Computed values

HSE06 on r²SCAN geometries run on non-crystalline InGaZnO₄, O atom (bonded to 2 In and 1 Ga; 3.82 Å from the defect) at an O vacancy holding two H (charge +2; as one H on metal and a hydroxyl; the missing O was bonded to 3 In; nearest metals In at 2.0 Å, In at 2.1 Å, In at 2.3 Å, Zn at 3.1 Å and In at 3.2 Å) (remark: such values missed their lab check; a learned potential made the glass) finished: quadrupole coupling C_Q of ¹⁷O = 5.49 MHz
r²SCAN on HSE06 geometries run on HfZrO4 [Pc], Ga on Hf's site, polar orthorhombic phase, Hf and Zr in alternate (001) planes, charge 0, spin 1/2, about C1 symmetry, nucleus: Hf with 7 O at 2.02 to 2.36 Å, 2.36 Å from the atom with the most spin (remark: a lower, rearranged state exists; the isotropic part lacks core polarization) finished: isotropic ¹⁷⁷Hf hyperfine coupling a = -12.7 MHz, axial ¹⁷⁷Hf hyperfine coupling b (A∥ = a + 2b) = -0.39 MHz
RPBE//r²SCAN+rVV10 run on clean ruthenium (0001) surface, reaction Et2S → C2H5S* + C2H5* (Et2S = diethyl sulfide), 1.01 nm² cell (remark: not checked against measurements) finished: reaction energy (from the separated reactants to the adsorbed products) = -1.14 eV
LAK on r²SCAN geometries run on a-InGaZnO (In:Ga:Zn = 2:1:2), Zn atom (bonded to 4 O at 1.87 to 2.16 Å), defect-free, quenched sample 4 (remark: such values missed their lab check; a learned potential made the glass; the sign means little, as η is near 1) finished: quadrupole coupling C_Q of ⁶⁷Zn = 26.6 MHz
DD-PBE0 on r²SCAN geometries run on an extra Cu atom in amorphous Y2O3, charge 0, mean over cells' lowest sites (remark: not checked against measurements; a learned potential made the glass; charge or spin leaves the guest in some cells; the glass settled further in some cells) finished: solution energy (against a free Cu atom) = -1.74 eV
HSE run on a Ga dangling bond (backed by three N) with added OH near the interface of Al2SiO5 on GaN(0001), 0.8 Å into the GaN from interface 1, the Ga face, (0001), of GaN against Al2SiO5 (remark: one site in one model; shallow levels aren't counted; a lower structure may be missing; the passivant also bonds to other atoms) finished: stable charge across the gap of GaN = 0.00 e
r²SCAN run on B-doped ZnO (P63mc, 2.78% of Zn sites substituted, 1.2×10²¹ cm⁻³), periodic array of neutral dopants, at the undoped r2SCAN lattice, no spin-orbit coupling (remark: the same calculation in HSE06 missed its lab check) finished: rise of the absorption edge (undoped host with as many electrons in rigid bands) = 1.353 eV, optical effective mass (undoped host with as many electrons in rigid bands) = 0.470 m_e, unscreened plasma energy (undoped host with as many electrons in rigid bands) = 1.86 eV
RPBE run on S in place of Si at the B20 CoSi(001) ∥ O-terminated α-quartz SiO₂(0001) coincidence interface, one solute atom per 1.54 nm², matched at 8:7 surface cells, rotated by 0°, SiO2 strained by 2.9% and 1.8% (remark: the same calculation in r2SCAN missed its lab check; an idealized interface, with no sites tried inside the SiO2; the partner has distorted; the host has moments that may be an artifact; the interface was relaxed in a higher electronic state; the conductor would break within itself first; the fracture surfaces are metastable; the bare oxygen-rich face may have a lower form) finished: Rice-Wang change in the work of separation per solute atom (negative if embrittling) (solute on the CoSi fracture surface) = -1.60 eV
r²SCAN run on amorphous In-Zn-O with In:Zn = 1:1, O atom (bonded to 2 In and 2 Zn; 3.27 Å from the defect) (the higher in coupling of 2 such) at an O vacancy holding one H (charge +1; as H on metal; the missing O was bonded to 3 In and 1 Zn; nearest metals In at 2.0 Å, In at 2.3 Å, In at 2.5 Å, Zn at 2.6 Å and Zn at 2.6 Å) (remark: such values missed their lab check; a learned potential made the glass) finished: quadrupole coupling C_Q of ¹⁷O = 2.63 MHz, field-gradient asymmetry η = 0.33
optB88-vdW//rev-vdW-DF2 run on the reaction SiClI3* → SiI3* + Cl* on Si-terminated TaSi2(10-12) (remark: not checked against measurements) finished: reaction energy (each species adsorbed separately) = -1.32 eV
r²SCAN+rVV10 run on bare Si(001)-2×1, gain peak (mostly the antisymmetric B-H stretch of BH2 bonded to Ge) in the infrared difference spectrum (after less before, reacting groups only, field normal to the surface, 20 cm-1 line width) of the step BH3(g) → BH2* + H* (at neighbouring atoms of two dimers in one row (bare Si and bare Ge)), 2.4 nm² cell (remark: the product may have lower forms) finished: harmonic wavenumber = 2688 cm-1
PBEsol ΔSCF on r²SCAN+rVV10 geometries run on pristine (0001) facet of β-phase Si₃N₄, surface Si atom (bonded to 3 N, and to C of the adsorbate; 0.2 Å below the adsorbate-free surface's top heavy atom; Si-N 1.62 to 1.88 Å, Si-adsorbate C 1.92 Å) beside reacted SiMe3(NMe2) (split into C4H11NSi (on N and Si), H (on N) and CH3 (on Si)), coverage 0.67 per nm² (remark: its lab check passed, but had no case like this; the surface is metastable, as it has a lower form; other products may be lower) finished: core-level Si 2p3/2 binding energy (from the vacuum level of the adsorbate-free surface, calibrated to one measured line) = 106.21 eV, core-level Si 2p3/2 binding-energy shift (relative to the substrate's own line) = -0.52 eV